Calculated properties

Calculations on NbWO₅ (I4mm, No. 107) (under 20 GPa pressure) with r2SCAN+rVV10 yield a V/N of 13.4 A^3/atom. With PBE+D3(BJ), we obtain for W₂Mo₂S₇Se (P3m1, No. 156) (+2% biaxial strain parallel to (0001)) a strain component in the direction normal to (0001) of -0.659 %. With PBE+D3(BJ), we obtain for InGa₃TeSe₃ (P3m1, No. 156) ([112̄0] axis strained uniaxially by +1%) a strain energy of 0.473 meV per atom and a tension-positive uniaxial stress of 0.613 GPa. When TaC (B1, Fm-3m) is measured, the shear modulus is 220 GPa (300 K). When TaC (Fm-3m) is measured, the Young's modulus is 550 GPa. With r2SCAN+D3(BJ)-ATM, we obtain for tantalum carbide (P6₃/mmc, No. 194) a DOS within ~0.2 eV of EF of 0.412 states/eV per atom, a VRH shear modulus G of 71.26 GPa, a Young's modulus (Voigt–Reuss–Hill average) of 196.6 GPa and an energy relative to the rock-salt phase of 171.6 meV per atom. Calculations on zinc oxide (P4₂/mnm, No. 136) (+1% biaxial strain parallel to (001)) with PBE yield a lowest zone-center optical phonon frequency (negative if imaginary) of 60.28 1/cm. With SCAN, we obtain for AgReS4 (I41/amd) a mh* (harmonic average over directions) of 1.810 m₀. With PBE, we obtain for Pt5Ga3 (Cmmm) (at 15 GPa) a calculated bandgap of 0.00 eV. With r2SCAN, we obtain for Zn₂Ge₂AsP₃ (C2, No. 5) (under 1.5 GPa pressure) (remark: doubtful) a CBM effective mass of 0.37 m₀. With r2SCAN, we obtain for Mn2GaAlSn2 (P4mm) a V/N of 18.6 A^3/atom. With MACE-MPA-0 (machine-learned potential), we obtain for Ge₃Si₃N₈ (C2, No. 5) a VRH shear modulus G of 116.8 GPa, a Young's modulus (Voigt–Reuss–Hill average) of 295.6 GPa, a Poisson's ratio (Voigt–Reuss–Hill average) of 0.266, a Vickers hardness (empirical model) of 17.63 GPa, a longitudinal sound velocity vl (polycrystalline) of 8.939 km s⁻¹ and a polycrystalline transverse sound velocity of 5.048 km s⁻¹. With PBEsol+U, we obtain for Cd₂SSe (P3m1, No. 156) a V/N of 26.5 A^3/atom. With PBEsol, we obtain for In₃Al₂P₅ (I4̄m2, No. 119) (ε_biax = +2% in the (001) plane, all other strains zero) a CBM effective mass of 0.10 m₀. With PBEsol, we obtain for SrAgSF (P4/nmm, No. 129) ([001] axis strained uniaxially by -1.2%) (remark: without LO-TO splitting) a highest optical phonon frequency at Γ of 311 1/cm. With MACE-MPA-0 (machine-learned potential), we obtain for HfCoSiGe (Pm, No. 6) (remark: without LO-TO splitting) a highest optical phonon frequency at Γ of 418 1/cm. Calculations on Al₄SbPS₃ (P6̄m2, No. 187) (under 8 GPa pressure) with PBE yield a (V − V0)/V0 of -9.092 %. With PBE, we obtain for a two-dimensional (2D) nanosheet of Pt₂ZrTiS₈ (lattice parameters set to Hf₂ZrTiS₈ values) a mh* (harmonic average over directions) of 0.337 m₀.